{"formula": "GaSn5Te6", "sg": "C2/m, No. 12", "xc": "r2SCAN+rVV10", "electrons per atom (filled shells, Ga 4s)": 1.7, "band centre from the Fermi level (filled shells, Ga 4s) [eV]": -4.63, "electrons per atom (filled shells, Ga 4p)": 1.5, "electrons per atom (filled shells, Sn 5s)": 1.8, "band centre from the Fermi level (filled shells, Sn 5s) [eV]": -6.26, "electrons per atom (filled shells, Sn 5p)": 2.0}
{"formula": "Ge3LaRh6Sb", "sg": "P-6m2, No. 187", "xc": "r²SCAN", "electrons per atom (filled shells, La 5d)": 2.1, "band centre from the Fermi level (filled shells, La 5d) [eV]": -2.99, "electrons per atom (filled shells, La 4f)": 0.2, "band centre from the Fermi level (filled shells, La 4f) [eV]": -1.98, "electrons per atom (filled shells, Rh 4d)": 8.4, "band centre from the Fermi level (filled shells, Rh 4d) [eV]": -2.70}
{"formula": "Al2Mg3Se6", "sg": "R3, No. 146", "xc": "r2SCAN+rVV10", "shear modulus [GPa]": 17.1, "Young's modulus [GPa]": 44.6, "Poisson ratio": 0.30, "density [g/cm³]": 3.48, "hydrostatic bulk modulus [GPa]": 37.1, "universal anisotropy index": 0.15}
{"formula": "C10H6N2O6Re2", "sg": "P21/m, No. 11", "xc": "r2SCAN+rVV10", "volume [Å³/atom]": 12.6}
{"formula": "AlCoO8W2", "sg": "P-1, No. 2", "xc": "r2SCAN+U", "nearest neighbours (W–O) [Å]": 1.79, "nearest neighbours (Al–O) [Å]": 1.82, "nearest neighbours (Co–O) [Å]": 1.97}
{"formula": "Ga3Ta", "sg": "I4/mmm, No. 139", "xc": "r²SCAN", "remark": "metallic, and in good metals electrons carry most of the heat", "electronic thermal conductivity by Wiedemann Franz at 300 K [W/(m K)]": 26, "bulk over shear modulus": 1.53, "longitudinal sound speed [km/s]": 5.08, "transverse sound speed [km/s]": 3.00, "mean sound speed [km/s]": 3.32, "Debye temperature [K]": 396, "minimum lattice thermal conductivity [W/(m K)]": 0.99}
{"formula": "SrAl3", "sg": "P63/mmc", "xc": "r²SCAN", "bulk modulus [GPa]": 56}
{"formula": "BiCdCl6K", "sg": "P-31c, No. 163", "xc": "r2SCAN+rVV10", "band centre from the valence band top (filled shells, Cd 4d) [eV]": -6.60, "electrons per atom (filled shells, Cl 3p)": 5.6, "band centre from the valence band top (filled shells, Cl 3p) [eV]": -1.49}
{"formula": "BrCsIIn", "sg": "Pm, No. 6", "xc": "r2SCAN+rVV10", "nearest neighbours (In–I) [Å]": 3.04, "nearest neighbours (In–Br) [Å]": 3.15, "nearest neighbours (Cs–I) [Å]": 3.70}
{"formula": "Cu5AuZnGa2", "sg": "Cmc21", "xc": "r²SCAN", "calculated band gap with spin-orbit coupling [eV]": 0.00}
{"formula": "V3Ga", "sg": "P4/mmm", "xc": "r²SCAN", "colour CIELAB (L*)": 80, "colour CIELAB (a*)": 1, "colour CIELAB (b*)": 1, "colour CIELAB (C*)": 1}
{"formula": "Sc3Mg3Zn2", "sg": "R3m", "xc": "r²SCAN", "mean Bader basin volume (Sc) [Å³]": 14.7, "mean Bader basin volume (Mg) [Å³]": 14.6, "mean Bader basin volume (Zn) [Å³]": 36.8}
{"formula": "AuSn6Ti10", "sg": "P-31m, No. 162", "xc": "r²SCAN", "calculated band gap [eV]": 0.00}
{"formula": "Ga9Ho3Pt2", "sg": "Immm, No. 71", "xc": "r²SCAN", "elastic constant (C44) [GPa]": 74.7, "elastic constant (C55) [GPa]": 83.8, "elastic constant (C66) [GPa]": 38.9}
{"formula": "In5Pt2Y4", "sg": "P2/m, No. 10", "xc": "r²SCAN", "states at Fermi level with spin-orbit coupling [per eV per atom]": 0.56}
{"formula": "ordered Cs0.5Rb0.5BH4", "sg": "R-3m, No. 166", "xc": "HSE", "calculated least direct gap [eV]": 7.01, "calculated band gap with spin-orbit coupling [eV]": 6.87}